DFT results

[MACE-MPA-0 (machine-learned potential)] Ba9In4N (barium indium nitride) (space group P-1), V_In[0] center, 28-atom cell, from the pure elements: defect formation energy = 0.88 eV
[PET-MAD-S 1.6 (machine-learned potential)] AgS2 (silver sulfide) (space group Cc), Ag_S[0] center (site 4 of 4), 36-atom cell, S-rich: defect formation energy = 1.14 eV
[SevenNet-l3i5 (machine-learned potential)] InGaNAs (space group Cm), neutral Ga-on-In antisite (next to 1 As and 3 N), 32-atom cell, from the pure elements: defect formation energy = -0.13 eV
[r2SCAN+D4] Fr2AgInCl6 (francium silver indium chloride) (space group Fm-3m), V_Fr[0] center, 40-atom cell, from the pure elements: defect formation energy = 5.51 eV
[PET-OMAD-S+D3(BJ) (machine-learned potential)] ordered Sb2Se0.5Te2.5 (space group Cm), Se_Te[0] center (site 3 of 5), 30-atom cell, from the pure elements: defect formation energy = -0.19 eV
[r2SCAN meta-GGA] Hf4TaC5 (hafnium tantalum carbide) (space group R-3m), Ta_Hf[0] center (site 1 of 2), 30-atom cell, from the pure elements (remark: doubtful): defect formation energy = 0.66 eV
[r2SCAN meta-GGA] Co2NiCuAl4 intermetallic (space group Amm2), Cu_Ni[0] center, 32-atom cell, from the pure elements: defect formation energy = 0.83 eV
[DFT-LDA] Y6TaNbO14 (space group C2/m), neutral Nb interstitial, 44-atom cell, from the pure elements (remark: doubtful: it includes the strain energy of another functional's geometry): defect formation energy = 2.23 eV
[DFT (PBEsol)] LaZnF5 (lanthanum zinc fluoride) (space group C2/c), V_F[0] center (site 1 of 3), 28-atom cell, from the pure elements: defect formation energy = 5.75 eV
[HSE06 hybrid DFT] WMo3S4Te4 (space group P-6m2), neutral S vacancy (next to 3 W), 48-atom cell, from the pure elements (remark: doubtful: it includes the strain energy of another functional's geometry): defect formation energy = 3.98 eV
[vdW-DF-C09] BaLa2Mn2O7 (barium lanthanum manganese oxide) (space group I4/mmm), V_Mn[0] center, 24-atom cell, from the pure elements (remark: doubtful: it includes the strain energy of another functional's geometry): defect formation energy = 3.02 eV
[DFT-LDA] CoAl3 intermetallic (space group P4_2/mnm), V_Co[0] center, 32-atom cell, Al-rich (remark: doubtful: it includes the strain energy of another functional's geometry): defect formation energy = 0.57 eV
[r2SCAN meta-GGA] Zr3TiWSi3 (zirconium titanium tungsten silicide) (space group P-6c2), Ti_W[0] center, 32-atom cell, from the pure elements: defect formation energy = -1.12 eV
[OFR2] ordered W0.5Mo0.5Si (space group P4mm), Mo_W[0] center, 32-atom cell, from the pure elements (remark: doubtful: it includes the strain energy of another functional's geometry): defect formation energy = -0.28 eV
[DFT-LDA] Sc8FeCu2 intermetallic (space group C2/m), Sc_i[0] center, 33-atom cell, from the pure elements (remark: doubtful: it includes the strain energy of another functional's geometry): defect formation energy = 1.04 eV
[r2SCAN-L] CdSTe2Zn2 (space group C222), Cd_Zn[0] center, 24-atom cell, from the pure elements (remark: doubtful: it includes the strain energy of another functional's geometry): defect formation energy = -0.05 eV
[optB88-vdW] Al6AsP2Sb3 (space group P3m1), V_P[0] center (site 2 of 2), 48-atom cell, from the pure elements (remark: doubtful: it includes the strain energy of another functional's geometry): defect formation energy = 3.00 eV
[r2SCAN meta-GGA] Ir2HgO6 (iridium mercury oxide) (space group P-31m), Hg_Ir[0] center, 27-atom cell, from the pure elements (remark: doubtful): defect formation energy = 3.65 eV
[DFT (PBEsol)] Rb2SrCdAs2 (rubidium strontium cadmium arsenide) (space group P-4m2), V_Rb[0] center, 24-atom cell, from the pure elements: defect formation energy = 2.10 eV
[HSE06 hybrid DFT] WCoPt (space group Imm2), neutral W-on-Co antisite, 27-atom cell, from the pure elements (remark: doubtful: it includes the strain energy of another functional's geometry): defect formation energy = 0.57 eV
[HSE06 hybrid DFT] RuCuCo2Al4 intermetallic (space group I4/mmm), Cu_Ru[0] center, 32-atom cell, from the pure elements (remark: doubtful: it includes the strain energy of another functional's geometry): defect formation energy = 1.36 eV
[r2SCAN meta-GGA] Y3Sc2 (space group R-3m), neutral Y vacancy (next to 3 Sc and 9 Y), 35-atom cell, Y-rich: defect formation energy = 1.79 eV
[DFT (PBEsol)] MgZr3N (magnesium zirconium nitride) (space group Pmmm), Mg_Zr[0] center (site 2 of 2), 30-atom cell, from the pure elements: defect formation energy = 1.24 eV
[SevenNet-0 (machine-learned potential)] ordered Cd0.25Zn0.75Se (space group Pmm2), V_Zn[0] center (site 1 of 2), 32-atom cell, from the pure elements: defect formation energy = 2.40 eV
[DFT (PBEsol)] copper(III) fluoride (CuF3) (space group Im-3), V_F[0] center, 32-atom cell, F-rich: defect formation energy = 1.34 eV
[r2SCAN+rVV10] Zr5Pb3Sb (zirconium lead antimonide) (space group P6_3/mcm), Pb_Zr[0] center (8-fold site), 36-atom cell, from the pure elements: defect formation energy = 2.47 eV
[DFT (PBEsol)] hexagonal close-packed rubidium, V_Rb[0] center, 36-atom cell, from the pure elements: defect formation energy = 0.32 eV [measured: Rb (Im-3m): vacancy formation energy 0.27 eV]
[optPBE-vdW] Cr3Si-type PtTa3, V_Pt[0] center, 32-atom cell, Ta-rich (remark: doubtful: it includes the strain energy of another functional's geometry): defect formation energy = 2.92 eV
[r2SCAN+SOC] Sr2AuZn4Sn3 intermetallic (space group P-4m2), V_Sn[0] center (4-fold site), 30-atom cell, from the pure elements (remark: doubtful: it includes the strain energy of another functional's geometry): defect formation energy = 1.33 eV
[r2SCAN meta-GGA] Rb3PtO4 (rubidium platinum oxide) (space group I4/mmm), Rb_i[0] center, 32-atom cell, from the pure elements: defect formation energy = 0.15 eV
[rMS-RPBEl] Ti4Si3Ge (space group P2/m), neutral Ge vacancy, 32-atom cell, from the pure elements (remark: doubtful: it includes the strain energy of another functional's geometry): defect formation energy = 2.16 eV
[DFT-LDA] Pt5Al intermetallic (space group P4/mmm), V_Pt[0] center (site 2 of 3), 54-atom cell, Al-rich (remark: doubtful: it includes the strain energy of another functional's geometry): defect formation energy = 1.26 eV